| crystal | system | method | remark | E_act vs. separately adsorbed reactants [eV] |
|---|---|---|---|---|
| the reaction Ru(EtCp)(dmpd)* + O* → Ru(cyclo[C(CH2CH2)CHCHCHCH])(dmpd)* + OH* on Ru(10-11) | dmpd: 2,4-dimethylpentadienyl | r2SCAN+rVV10//rev-vdW-DF2 | the same calculation in rev-vdW-DF2 missed its lab check | 1.59 |
| surface reaction CH2C(O)O* + O* ⟶ CHC(O)O* + OH* on the Mo(321) slab | - | rev-vdW-DF2 | this method missed its lab check | 1.25 |
| elementary step cyclo[CCHCHCHCHCH]* + O* -> cyclo[CCCHCHCHCH]* + OH* on the Rh(111) surface | - | optB88-vdW//rev-vdW-DF2 | the same calculation in rev-vdW-DF2 missed its lab check | 1.54 |
| Me-amd* + H2O* → HMe-amd* + OH* on the Ir(111) surface | HMe-amd: N,N'-dimethylacetamidine, Me-amd: N,N'-dimethylacetamidinate | rev-vdW-DF2 | this method missed its lab check; the top lies below the separated reactants or products | 0.35 |